Calculated properties

compound	case	functional	remark	lower bound on log10 of the ratio of the uptake rate on bare Si to that on dried SiO2 at 400 °C	lower bound on log10 of the ratio of the uptake rate on bare Si to that on dried SiO2 at 500 °C	lower bound on log10 of the ratio of the uptake rate on bare Si to that on dried SiO2 at 600 °C	upper bound on log₁₀[r_uptake(bare Si)/r_uptake(dried SiO2)] at T = 400 °C	upper bound on log₁₀[r_uptake(bare Si)/r_uptake(dried SiO2)] at T = 500 °C	upper bound on log₁₀[r_uptake(bare Si)/r_uptake(dried SiO2)] at T = 600 °C
bare Si(100), with buckled dimers (p(2×2)) versus dried amorphous SiO2, with strained, exposed Si and 1.4 free OH per nm²	initial uptake of Ge2H6 with no inhibitor, precursor at 10 Pa	transition-state theory on r2SCAN+rVV10 (no better than guessing on published processes)	this method missed its lab check on sticking probabilities; first steps on ideal surfaces, not a film's selectivity; one patch of a glass that a learned potential made; the limits are for a further step that takes 1 s or no time; the slab has a lower form; this approach missed its lab check on selectivity	6.2	5.8	4.4	9.5	9.0	9.7